Calculated properties

| crystal | case | functional | remark | ETS(covered) − ETS(clean), both relative to the gas phase [eV] |
|---|---|---|---|---|
| reaction Ru(chd)(CO)3* → Ru(chd)(CO)2* + CO* on Ru(10-15) precovered with 5.9 NH per nm² | 1.69 nm² cell, chd: 1,3-cyclohexadiene | optB88-vdW//rev-vdW-DF2 | the same calculation in rev-vdW-DF2 missed its lab check on clean surfaces' barriers; the layer rearranges into a higher form than its reference, and a lower one may exist; the search may have missed a lower arrangement of the layer; the clean surface was searched harder than the layer; it binds differently on the clean surface | 1.19 |
| N2H4 decomposition (N2H4* → 2 NH2*) on Mo(110) predosed with 2.3 EtCp per nm² | slab area 1.75 × 10⁻¹⁴ cm² per cell | r2SCAN+rVV10//rev-vdW-DF2 | the same calculation in rev-vdW-DF2 missed its lab check on clean surfaces' barriers; the clean surface's cell may differ in width | 0.71 |